Computed values

Q: What does r2SCAN+rVV10 give for Br6 In1 U1 (#12)?
A: The magnitude of the U spin magnetic moment with spin-orbit coupling is 1.17 μ_B.

Task: estimate the r2SCAN result for Cr2 Na2 S6 Sb1 (#12).
Answer: magnitude of the Cr spin magnetic moment with spin-orbit coupling 2.68 μ_B and net μ_spin (SOC) 5.00 μB per formula unit

Q: What does r2SCAN give for Al6 Mn1 Ta6 (#166)?
A: The magnitude of the Mn spin magnetic moment with spin-orbit coupling is 3.00 μ_B.

Task: estimate the r2SCAN result for Co1 Rh5 Ta6 (#71).
Answer: magnitude of the Co spin magnetic moment with spin-orbit coupling 1.20 μ_B and net μ_spin (SOC) 0.48 μB per formula unit

Q: What does r2SCAN+rVV10 give for Rb4PdPtAs2 (C2/m)?
A: The magnitude of the Pt spin magnetic moment with spin-orbit coupling is 0.20 μ_B and the net μ_spin (SOC) is 0.96 μB per formula unit.

Task: estimate the r2SCAN result for EuPaIr2 (Pmmn).
Answer: magnitude of the Eu spin magnetic moment with spin-orbit coupling 6.67 μ_B

Task: estimate the r2SCAN+U result for F6 Sn1 Tl1 V1 (#1).
Answer: magnitude of the V spin magnetic moment with spin-orbit coupling 1.48 μ_B and net μ_spin (SOC) 2.00 μB per formula unit

Task: estimate the r2SCAN+U result for 6H-Ba3FeIr2O9.
Answer: magnitude of the Fe spin magnetic moment with spin-orbit coupling 3.93 μ_B, magnitude of the Ir spin magnetic moment with spin-orbit coupling 0.62 μ_B and net μ_spin (SOC) 7.60 μB per formula unit